formula	symmetry	method	result
Y₂Ti₄O₁₁	No. 15	r²SCAN	RMS atomic displacement (O, a axis, 298 K) 0.087 Å; square root of the b-axis mean-square displacement of O at 298 K 0.079 Å; u_rms of O along c at 298 K 0.078 Å
orthorhombic LiO₂	-	r²SCAN	RMS atomic displacement (Li, a axis, 298 K) 0.117 Å; square root of the b-axis mean-square displacement of Li at 298 K 0.112 Å; u_rms of Li along c at 298 K 0.130 Å; RMS atomic displacement (O, a axis, 298 K) 0.091 Å; square root of the b-axis mean-square displacement of O at 298 K 0.093 Å; u_rms of O along c at 298 K 0.124 Å
Cs2S2O8	P21/c	r²SCAN	RMS atomic displacement (Cs, a axis, 298 K) 0.178 Å; square root of the b-axis mean-square displacement of Cs at 298 K 0.183 Å; u_rms of Cs along c at 298 K 0.164 Å; RMS atomic displacement (S, a axis, 298 K) 0.156 Å; square root of the b-axis mean-square displacement of S at 298 K 0.168 Å; u_rms of S along c at 298 K 0.145 Å
Cu₂CdSnTeSe₃	No. 8	r²SCAN+rVV10	RMS atomic displacement (Sn, a axis, 298 K) 0.108 Å; square root of the b-axis mean-square displacement of Sn at 298 K 0.113 Å; u_rms of Sn along c at 298 K 0.106 Å; RMS atomic displacement (Te, a axis, 298 K) 0.110 Å; square root of the b-axis mean-square displacement of Te at 298 K 0.121 Å; u_rms of Te along c at 298 K 0.117 Å
Mn2TiTe6	C2/m	r²SCAN+rVV10	RMS atomic displacement (Mn, a axis, 298 K) 0.120 Å; square root of the b-axis mean-square displacement of Mn at 298 K 0.116 Å; u_rms of Mn along c at 298 K 0.124 Å; RMS atomic displacement (Ti, a axis, 298 K) 0.147 Å; square root of the b-axis mean-square displacement of Ti at 298 K 0.121 Å; u_rms of Ti along c at 298 K 0.156 Å
Ca2AlTaO6	P21/c	r²SCAN	RMS atomic displacement (Ta, a axis, 298 K) 0.051 Å; square root of the b-axis mean-square displacement of Ta at 298 K 0.051 Å; u_rms of Ta along c at 298 K 0.050 Å; RMS atomic displacement (O, a axis, 298 K) 0.073 Å; square root of the b-axis mean-square displacement of O at 298 K 0.075 Å; u_rms of O along c at 298 K 0.074 Å
chantalite (CaAl₂SiO₄(OH)₄)	-	r²SCAN	u_rms of Si along c at 298 K 0.061 Å; Si RMS displacement ⊥ c at 298 K 0.061 Å; u_rms of O along c at 298 K 0.081 Å; O RMS displacement ⊥ c at 298 K 0.079 Å
Ca₇NiIr₂O₁₂	No. 155	r²SCAN+U	u_rms of Ca along c at 298 K 0.078 Å; Ca RMS displacement ⊥ c at 298 K 0.084 Å; u_rms of Ni along c at 298 K 0.070 Å; Ni RMS displacement ⊥ c at 298 K 0.104 Å; u_rms of Ir along c at 298 K 0.052 Å; Ir RMS displacement ⊥ c at 298 K 0.061 Å
ScAlTeO₆	No. 163	r²SCAN	u_rms of Sc along c at 298 K 0.060 Å; Sc RMS displacement ⊥ c at 298 K 0.065 Å; u_rms of Al along c at 298 K 0.069 Å; Al RMS displacement ⊥ c at 298 K 0.056 Å; u_rms of Te along c at 298 K 0.055 Å; Te RMS displacement ⊥ c at 298 K 0.047 Å
LuBiO₃	No. 161	r²SCAN	u_rms of Lu along c at 298 K 0.082 Å; Lu RMS displacement ⊥ c at 298 K 0.074 Å; u_rms of Bi along c at 298 K 0.086 Å; Bi RMS displacement ⊥ c at 298 K 0.090 Å; u_rms of O along c at 298 K 0.099 Å; O RMS displacement ⊥ c at 298 K 0.097 Å
chalcopyrite-type AgFeS₂	-	r²SCAN	u_rms of Ag along c at 298 K 0.191 Å; Ag RMS displacement ⊥ c at 298 K 0.161 Å; u_rms of Fe along c at 298 K 0.112 Å; Fe RMS displacement ⊥ c at 298 K 0.113 Å; u_rms of S along c at 298 K 0.129 Å; S RMS displacement ⊥ c at 298 K 0.123 Å
CaAg₂Ge₂	No. 139	r²SCAN	u_rms of Ca along c at 298 K 0.115 Å; Ca RMS displacement ⊥ c at 298 K 0.106 Å; u_rms of Ag along c at 298 K 0.117 Å; Ag RMS displacement ⊥ c at 298 K 0.109 Å; u_rms of Ge along c at 298 K 0.091 Å; Ge RMS displacement ⊥ c at 298 K 0.103 Å
Ba₃LaBiS₆	No. 167	r²SCAN+rVV10	u_rms of S along c at 298 K 0.103 Å; S RMS displacement ⊥ c at 298 K 0.110 Å
CdI2-type GeI₂	No. 164	r²SCAN+rVV10	u_rms of Ge along c at 298 K 0.180 Å; Ge RMS displacement ⊥ c at 298 K 0.153 Å; u_rms of I along c at 298 K 0.142 Å; I RMS displacement ⊥ c at 298 K 0.139 Å
BiCoIrO6	P42nm	r²SCAN+U	u_rms of O along c at 298 K 0.068 Å; O RMS displacement ⊥ c at 298 K 0.088 Å
ErBi₂O₄Cl	No. 123	r²SCAN	u_rms of Cl along c at 298 K 0.136 Å; Cl RMS displacement ⊥ c at 298 K 0.125 Å
Mg₃Nb₂O₈	No. 12	r²SCAN	RMS atomic displacement (O, a axis, 298 K) 0.081 Å; square root of the b-axis mean-square displacement of O at 298 K 0.080 Å; u_rms of O along c at 298 K 0.081 Å
Ta₂Co₂AlSb	No. 122	r²SCAN	u_rms of Ta along c at 298 K 0.055 Å; Ta RMS displacement ⊥ c at 298 K 0.055 Å; u_rms of Co along c at 298 K 0.057 Å; Co RMS displacement ⊥ c at 298 K 0.056 Å; u_rms of Al along c at 298 K 0.064 Å; Al RMS displacement ⊥ c at 298 K 0.067 Å
NaI·2H2O	P-1	r²SCAN+rVV10	RMS atomic displacement (Na, a axis, 298 K) 0.184 Å; square root of the b-axis mean-square displacement of Na at 298 K 0.189 Å; u_rms of Na along c at 298 K 0.199 Å; RMS atomic displacement (O, a axis, 298 K) 0.198 Å; square root of the b-axis mean-square displacement of O at 298 K 0.212 Å; u_rms of O along c at 298 K 0.200 Å
Na₂Zn(OH)₄	No. 14	r²SCAN	RMS atomic displacement (O, a axis, 298 K) 0.126 Å; square root of the b-axis mean-square displacement of O at 298 K 0.127 Å; u_rms of O along c at 298 K 0.128 Å; RMS atomic displacement (H, a axis, 298 K) 0.196 Å; square root of the b-axis mean-square displacement of H at 298 K 0.168 Å; u_rms of H along c at 298 K 0.182 Å
BaIn₂F₈	No. 12	r²SCAN	RMS atomic displacement (F, a axis, 298 K) 0.105 Å; square root of the b-axis mean-square displacement of F at 298 K 0.097 Å; u_rms of F along c at 298 K 0.100 Å
La₃BO₃N₂	No. 62	r²SCAN	RMS atomic displacement (O, a axis, 298 K) 0.085 Å; square root of the b-axis mean-square displacement of O at 298 K 0.104 Å; u_rms of O along c at 298 K 0.091 Å; RMS atomic displacement (N, a axis, 298 K) 0.086 Å; square root of the b-axis mean-square displacement of N at 298 K 0.097 Å; u_rms of N along c at 298 K 0.073 Å
K2NiF4-type K₂ZnF₄	-	r²SCAN	u_rms of K along c at 298 K 0.108 Å; K RMS displacement ⊥ c at 298 K 0.132 Å; u_rms of Zn along c at 298 K 0.096 Å; Zn RMS displacement ⊥ c at 298 K 0.083 Å; u_rms of F along c at 298 K 0.124 Å; F RMS displacement ⊥ c at 298 K 0.133 Å
Ba₃ZrSn₂O₉	No. 164	r²SCAN	u_rms of Ba along c at 298 K 0.076 Å; Ba RMS displacement ⊥ c at 298 K 0.076 Å; u_rms of Zr along c at 298 K 0.053 Å; Zr RMS displacement ⊥ c at 298 K 0.054 Å; u_rms of Sn along c at 298 K 0.050 Å; Sn RMS displacement ⊥ c at 298 K 0.050 Å